[HSE06-D3(BJ)//r2SCAN+rVV10] Ge(110), with one H on each top Ge atom, etch step (*Ge)(*GeH)2Ge(OH) + H2O(g) + NH3(g) → (*GeH)2Ge(OH)2 + *GeH + NH3(g) (H2O breaking the Ge-Ge back bond, with NH3 as the proton's relay), 1.36 nm² cell (remark: not checked against measurements): E_coads (both molecules before reaction, negative when bound) = -0.85 eV, overall reaction energy (isolated reactants to isolated products) = 0.46 eV, ΔE_rxn from isolated reactants to adsorbed products (before desorption) = 0.28 eV, E_des of the gaseous product = 0.19 eV
[rev-vdW-DF2//r2SCAN+rVV10] beta-Si3N4 (0001) surface bearing 6.0 NH2 and 6.0 NH per nm², etch step (*N)SiF3 + HF(g) + HF(g) → *NH + HF(g) + SiF4(g) (HF breaking the last Si-N back bond, with a second HF as the proton's relay; once the site has reacted with 2 HF; the site also has a dative bond), surface unit cell of 1.50 nm² (remark: not checked against measurements; a proton is already shared or passed in the adsorbed state; other bonds change too; the reference surface relaxed to a lower form): E_coads of both molecules before reaction (negative if bound) = -1.58 eV
[RPBE//r2SCAN+rVV10] hydroxylated α-cristobalite SiO2(101) (4.9 OH/nm², single silanols), etch step (*O)3SiF + HF(g) + H2O(g) → (*O)2SiF2 + *OH + H2O(g) (HF breaking the Si-O back bond, with H2O as the proton's relay; biaxially strained by -2%), 1.57 nm² supercell (remark: not checked against measurements): E_coads (both molecules before reaction, negative when bound) = -0.71 eV, overall reaction energy (isolated reactants to isolated products) = 0.56 eV, energy of the separated products relative to the separated reactants for the best site found = -0.07 eV, ΔE_rxn from isolated reactants to adsorbed products (before desorption) = 0.23 eV
[ωB97M-V//r2SCAN+rVV10] chlorine-covered rutile TiO2(110) with 2.6 on-top and 2.6 bridge-site Cl atoms per nm², etch step *TiCl2 + *O + HF(g) + HF(g) → *TiCl2-F + *O-H + HF(g), where F is shared with Ti (HF splitting its H-F bond over TiCl2 and O, with a second HF as the proton's relay), initial bond lengths of one Ti at the site: Ti–O 1.83, 1.84, 1.96, 2.01 Å and Ti–Cl 2.47, 2.50 Å, 1.15 nm² cell (remark: not checked against measurements; includes the strain of a crowded layer; sensitive to the slab's thickness): E_coads of both molecules before reaction (negative if bound) = -1.78 eV
[HSE06-D3(BJ)//r2SCAN+rVV10 with a ωB97M-V cluster correction] Si(110), with one H on each top Si atom, etch step (*Si)(*SiH)Si(OH)2 + H2O(g) + NH3(g) → (*SiH)Si(OH)3 + *SiH + NH3(g) (H2O breaking the Si-Si back bond, with NH3 as the proton's relay; once the site has reacted with 1 H2O), 1.25 nm² cell (remark: not checked against measurements): E_coads (both molecules before reaction, negative when bound) = -0.90 eV, overall reaction energy (isolated reactants to isolated products) = -1.60 eV, ΔE_rxn from isolated reactants to adsorbed products (before desorption) = -1.71 eV, E_des of the gaseous product = 0.11 eV
[ωB97M-V//r2SCAN+rVV10] hydroxylated bixbyite Y2O3(111), with 3.1 bridging OH per nm², etch step *Y + *OH + HF(g) + H2O(g) → *Y-F + H2O(g) + H2O(g) (HF turning OH into H2O, with H2O as the proton's relay), surface unit cell of 1.94 nm² (remark: not checked against measurements): E_coads of both molecules before reaction (negative if bound) = -1.34 eV, overall reaction energy, separated reactants to separated products = -0.60 eV, energy of reaction from the isolated reactants to the adsorbed products, without desorption = -2.36 eV, total desorption energy of both gaseous products = 1.75 eV
[HSE06-D3(BJ)//r2SCAN+rVV10 with a ωB97M-V cluster correction] H-terminated Si0.5Ge0.5(100)-(2×1) with one H per dimer atom, etch step (*Si)Ge(OH)3 + H2O(g) + H2O(g) → *SiH + Ge(OH)4(g) + H2O(g) (H2O breaking the last Ge-Si back bond, with a second H2O as the proton's relay; once the site has reacted with 2 H2O), Ge center with bond distances of 1.78, 1.79 and 1.80 Å to O and 2.39 Å to Si before reaction, 2.39 Å bond cleaved, 1.22 nm² simulation cell (remark: not checked against measurements; one random arrangement of the alloy): E_coads (both molecules before reaction, negative when bound) = -1.00 eV
[HSE06-D3(BJ)//r2SCAN+rVV10] sphalerite-structure ZnS(110), one H2S for every top Zn, with one third split into SH plus H, etch step *Zn + *SH + HF(g) + HF(g) → *Zn-F + HF(g) + H2S(g) (HF turning SH into H2S, with a second HF as the proton's relay), surface unit cell of 1.22 nm² (remark: not checked against measurements; the reference surface relaxed to a lower form): E_coads of both molecules before reaction (negative if bound) = -0.92 eV, lowest reaction energy found among the sites, separated reactants to separated products = 0.33 eV
[r2SCAN+rVV10] GaN(10-10) with each topmost Ga capped by one NH2 and each topmost N by one H, etch step *Ga + *NH2 + HCl(g) + H2O(g) → *Ga-Cl + H2O(g) + NH3(g) (HCl turning NH2 into NH3, with H2O as the proton's relay), 0.99 nm² supercell (remark: not checked against measurements): E_coads (both molecules before reaction, negative when bound) = -1.12 eV, overall reaction energy (isolated reactants to isolated products) = -1.03 eV, energy of the separated products relative to the separated reactants for the best site found = -1.14 eV, ΔE_rxn from isolated reactants to adsorbed products (before desorption) = -2.04 eV, total desorption energy of the two gaseous products = 1.01 eV
[RPBE//r2SCAN+rVV10] hydroxylated tetragonal SrTiO3(001), SrO-ended, with 3.3 OH that bridge two Sr and 3.3 lattice OH per nm², etch step *Ti + *OH + HF(g) + NH3(g) → *Ti-F + H2O(g) + NH3(g) (HF turning OH into H2O, with NH3 as the proton's relay, with its F going to Ti), 1.21 nm² cell (remark: not checked against measurements; the surface is metastable, as it has a lower form): E_coads of both molecules before reaction (negative if bound) = -0.71 eV, overall reaction energy, separated reactants to separated products = -0.11 eV, lowest reaction energy found among the sites, separated reactants to separated products = -0.55 eV, energy of reaction from the isolated reactants to the adsorbed products, without desorption = -0.77 eV